{"compound": "RbPbTlBr6 (rubidium lead thallium bromide)", "space_group": "P312", "system": "+0.75% equibiaxial strain in (11-20)", "method": "HSE06", "calculated direct gap E_g,dir [eV]": 2.472}